DFT results

Task: estimate the PET-MAD-S 1.6 (machine-learned potential) result for A15 Ta3Pt.
Answer: incompressibility 182 GPa

Q: What does PBEsol give for MgScCu4 [F-43m] (+1% axial strain in the [111] direction)?
A: The N(E) within ~0.2 eV of E_F is 0.531 states/eV per atom, the total energy per atom referenced to zero strain is 0.828 meV per atom and the axial stress under uniaxial loading (tensile positive) is 1.830 GPa.

Task: estimate the rSCAN result for La2PdGa [P4/mmm].
Answer: N(E) within ~0.2 eV of E_F 0.577 states/eV per atom and Fermi velocity averaged over the Fermi surface 4.056 10⁵ m/s

Q: What does PBEsol give for Al2NP [P3m1] (remark: without LO-TO splitting)?
A: The maximum zone-center phonon frequency (no LO-TO splitting) is 720 cm^-1.

Task: estimate the rVV10 result for HgSnSe [Cmme] (+2% biaxial strain in the (001) plane).
Answer: calculated E_gap 0.00 eV

Q: What does HSE06 give for Ca4MgTe3S2 [Imm2]?
A: The formation energy from the elements is -1.80 eV atom⁻¹.

Q: What does PBEsol give for Ac2SeSBr2 [P-4m2]?
A: The directionally averaged hole effective mass (harmonic mean) is 0.770 m0, the VRH shear modulus G is 15.72 GPa, the Young's modulus E in the Hill approximation is 42.54 GPa, the C11 is 68.93 GPa and the C12 is 52.47 GPa.

Q: What does MACE-MPA-0 (machine-learned potential) give for Fe2CoNiPd4P4 [I-42m]?
A: The cell volume per atom is 12.7 Å3/atom.

Task: estimate the PBEsol result for Hg4ZnSe2Te3 [R3m] (-3% biaxial strain in the (11-20) plane) (remark: doubtful: differences from other cells or methods may come from unequal k-meshes, smearings or other settings; without LO-TO splitting).
Answer: maximum zone-center phonon frequency (no LO-TO splitting) 185 cm^-1

Task: estimate the PBEsol result for RuNiCuAl2 [I4mm].
Answer: C33 264.3 GPa, C44 118.1 GPa, unscreened plasma energy averaged over polarisation directions 5.101 eV, intraband plasma energy for polarisation parallel to the basal plane 5.230 eV, c-axis unscreened plasma energy 4.831 eV and ρ_0λ averaged over transport directions 10.54 10⁻¹⁶ Ω m²

Q: What does r2SCAN+D3(BJ) give for Ba2LaTaO6 [C2/m] ((001) biaxial strain, ε = -2%) (remark: without LO-TO splitting)?
A: The maximum zone-center phonon frequency (no LO-TO splitting) is 802 cm^-1.

Task: estimate the BEEF-vdW result for V2Se [P4/nmm].
Answer: cell volume per atom 16.5 Å3/atom

Task: estimate the HSE06 result for CdZnSi2SbP3 [P1] (at p = 8 GPa) (remark: without LO-TO splitting).
Answer: maximum zone-center phonon frequency (no LO-TO splitting) 542 cm^-1

Task: estimate the PET-OMAD-S (machine-learned potential) result for La2Zn2Al4SiGe [Amm2].
Answer: incompressibility 76 GPa

Q: What does LDA give for Mn2CoGe [F-43m] ((001) biaxial strain, ε = -2%)?
A: The N(E) within ~0.2 eV of E_F is 0.861 states/eV per atom, the Fermi velocity averaged over the Fermi surface is 1.305 10⁵ m/s, the spin polarisation in the vicinity of the Fermi level is 76.17 %, the highest spin magnetic moment among all atomic sites is 2.351 μ_B, the total energy per atom referenced to zero strain is 4.403 meV per atom and the mean biaxial stress (tension positive) is -3.474 GPa.

Q: What does MS-PBEl give for C49 zirconium disilicide?
A: The N(E) within ~0.2 eV of E_F is 0.235 states/eV per atom.

Q: What does r2SCAN give for IrCuAl2 [Cmme] (remark: doubtful)?
A: The electron-phonon resistivity at 300 K is 24.7 μΩ-cm.

Q: What does PET-OMat-S+D3(BJ) (machine-learned potential) give for ordered Mg0.8Zn0.2O [I4/mmm]?
A: The VRH shear modulus G is 113.1 GPa, the Young's modulus E in the Hill approximation is 276.4 GPa, the C11 is 326.5 GPa, the C12 is 65.89 GPa, the C13 is 104.0 GPa and the C33 is 291.9 GPa.

Task: estimate the LDA result for In3Ga5Se5S3 [P3m1].
Answer: electron effective mass m* 0.11 m0

Task: estimate the HSE06 result for stannite Cu2HgSnTe4.
Answer: calculated E_gap 0.37 eV

Task: estimate the r2SCAN result for Ca2Al4Se3S5 [P1].
Answer: Γ-point frequency of the computational cell's topmost phonon branch 503.4 cm^-1 and mixing enthalpy with respect to Cccm CaAl2Se4 and Cccm CaAl2S4 8.825 meV per atom

Q: What does LDA give for KHI2 [I4/mcm] (remark: doubtful: it includes the strain energy of another functional's geometry)?
A: The formation energy from the elements is -1.03 eV atom⁻¹.

Q: What does r2SCAN+D3(BJ) give for In2Bi2Se5 [P-3m1]?
A: The formation energy from the elements is -0.49 eV atom⁻¹.

Task: estimate the GAM result for In3AlAs2Sb2 [P3m1] (at p = 4 GPa).
Answer: min. optical phonon freq. at Γ (imag. as negative) 24.78 cm^-1

Task: estimate the HISS result for NiMoP2 [P63/mmc].
Answer: cell volume per atom 12.9 Å3/atom

Q: What does PBEsol give for CrPdFeNi3 [R3m] (remark: not the ground state)?
A: The incompressibility is 180 GPa.

Q: What does r2SCAN give for MgCdZn3S5 [R3m]?
A: The low-frequency dielectric constant is 8.3.

Q: What does r2SCAN give for Ru2CuAl [P4mm]?
A: The electron-phonon resistivity at 300 K is 42.2 μΩ-cm.

Q: What does HSE06 give for SrPb3O4 [Pm] (remark: doubtful: it includes the strain energy of another functional's geometry)?
A: The formation energy from the elements is -1.43 eV atom⁻¹.

Q: What does MN12-SX give for 2H-tungsten disulfide?
A: The calculated E_gap is 1.61 eV.
As measured, it has a band gap of 1.35 eV (2H, single crystal, 300 K, indirect, optical absorption).

Task: estimate the PBEsol result for ScSbSe3 [P21/m].
Answer: transverse wave speed c_T in a polycrystalline solid 1.685 km s⁻¹ and Debye temperature derived from elastic moduli 187.6 K

Q: What does r2SCAN give for W4Cu3 [P6/mmm]?
A: The cell volume per atom is 13.9 Å3/atom.